{"compound": "Pb3SnSSe3", "space_group": "#1", "system": "neutral sulfur-on-lead antisite defect (site 2 of 3), 32-atom cell", "method": "HSE06 hybrid DFT", "mean outward relaxation of the nearest neighbours around the defect [Å]": 0.018, "largest displacement of a host atom [Å]": 0.428}
{"compound": "Nb12Al3Sn", "space_group": "#47", "system": "neutral niobium vacancy (site 3 of 5), 32-atom cell", "method": "r2SCAN meta-GGA", "mean outward relaxation of the nearest neighbours around the defect [Å]": 0.011, "largest displacement of a host atom [Å]": 0.183}
{"compound": "InGa3Se3S", "space_group": "#160", "system": "neutral gallium vacancy (next to 1 Ga and 3 Se), 32-atom cell", "method": "r²SCAN+D3(BJ)", "mean outward relaxation of the nearest neighbours around the defect [Å]": 0.209, "largest displacement of a host atom [Å]": 1.188}
{"compound": "SrAuZn11", "space_group": "#2", "system": "neutral zinc vacancy (next to 10 Zn), 26-atom cell", "method": "r2SCAN meta-GGA", "mean outward relaxation of the nearest neighbours around the defect [Å]": -0.113, "largest displacement of a host atom [Å]": 0.626}
{"compound": "TiPt2S2Se4", "space_group": "#164", "system": "neutral sulfur vacancy, 36-atom cell", "method": "r²SCAN+D3(BJ)", "mean outward relaxation of the nearest neighbours around the defect [Å]": 0.301, "largest displacement of a host atom [Å]": 0.316}
{"compound": "Li4Ba3Bi4", "space_group": "#12", "system": "neutral bismuth vacancy (6-fold site), 33-atom cell", "method": "r2SCAN meta-GGA", "mean outward relaxation of the nearest neighbours around the defect [Å]": 0.194, "largest displacement of a host atom [Å]": 0.260}
{"compound": "Y3PtAl3Ge2", "space_group": "P-62m", "system": "neutral Ge-on-Al antisite, 27-atom cell", "method": "r2SCAN meta-GGA", "mean outward relaxation of the nearest neighbours around the defect [Å]": 0.132, "largest displacement of a host atom [Å]": 0.221}
{"compound": "Sc3GaN", "space_group": "#221", "system": "neutral nitrogen-on-gallium antisite defect, 35-atom cell", "method": "r2SCAN meta-GGA", "mean outward relaxation of the nearest neighbours around the defect [Å]": 0.023, "largest displacement of a host atom [Å]": 0.103}
{"compound": "Co3GaAl3", "space_group": "#166", "system": "neutral cobalt vacancy, 28-atom cell", "method": "DFT (PBEsol)", "mean outward relaxation of the nearest neighbours around the defect [Å]": -0.007, "largest displacement of a host atom [Å]": 0.076}
{"compound": "CdHg6SeTe6", "space_group": "#44", "system": "neutral selenium-on-mercury antisite defect (site 3 of 3), 28-atom cell", "method": "r2SCAN meta-GGA", "mean outward relaxation of the nearest neighbours around the defect [Å]": 0.023, "largest displacement of a host atom [Å]": 0.690}
{"compound": "Nb2PtPd9", "space_group": "P4/mmm", "system": "neutral Pt-on-Pd antisite (site 3 of 4), 24-atom cell", "method": "r2SCAN meta-GGA", "mean outward relaxation of the nearest neighbours around the defect [Å]": 0.004, "largest displacement of a host atom [Å]": 0.012}
{"compound": "Ta2Mo2C3", "space_group": "#2", "system": "neutral molybdenum vacancy, 28-atom cell", "method": "r2SCAN meta-GGA", "mean outward relaxation of the nearest neighbours around the defect [Å]": -0.005, "largest displacement of a host atom [Å]": 0.101}